Calculated properties

DFT (PBEsol) run on α-Al2O3 in R-3c, F_O, net charge -1, off-centre F in the optimised geometry, akin to an interstitial with an adjacent vacancy finished: distance from F to Al (the 4th nearest Al among the neighbors of F and of its starting site) = 2.91 Å, stretching force constant between F and Al (the 4th nearest Al among the neighbors of F and of its starting site) = 0.8 eV/Å²
DFT (r2SCAN) run on zinc-blende AlAs, F_As, neutral, F relaxed off-center, resembling a vacancy-interstitial pair finished: distance from F to Al (the 2 nearest Al among the neighbors of F and of its starting site) = 1.87 Å, stretching force constant between F and Al (the 2 nearest Al among the neighbors of F and of its starting site) = 4.0 eV/Å², distance from F to Al (the 3rd to 4th nearest Al among the neighbors of F and of its starting site) = 3.20 Å, stretching force constant between F and Al (the 3rd to 4th nearest Al among the neighbors of F and of its starting site) = 0.2 eV/Å²